{"compound": "K3PrAc2Se6", "space_group": "C2/m", "method": "r²SCAN+rVV10", "splitting of the top two valence bands [eV]": 0.00}
{"compound": "C5H4CuN3O", "space_group": "Pnma", "method": "r²SCAN+rVV10", "splitting of the top two valence bands [eV]": 0.00}
{"compound": "C13H10N2O", "space_group": "P21", "method": "r²SCAN+rVV10", "splitting of the top two valence bands [eV]": 0.00}
{"compound": "C8H12Cl2O4", "space_group": "P21/c", "method": "r²SCAN+rVV10", "splitting of the top two valence bands [eV]": 0.00}